According to PBEsol ΔSCF on HSE06 geometries, a Si atom (bonded to 1 H at 1.52 Å, 1 O at 1.72 Å and 3 Si at 2.36 to 2.44 Å; bonded to the added H; 0.4 Å into the Si from the interface) at interstitial H (charge -1; 0.1 Å into the Si from the interface) in a stack of SiO2 film on the Si(110) substrate (remark: atoms' shifts narrowly missed their lab check; one small model of the interface; the frozen core made Si's shifts 12% too large in test molecules) has an E_B(Si 2p, with defect) − E_B(Si 2p, same atom without defect) of -0.84 eV, an initial-state Si 2p binding energy shift relative to the same atom in the defect-free structure of -0.85 eV and a final-state component of the Si 2p CLS vs. the same atom in the defect-free cell of 0.01 eV.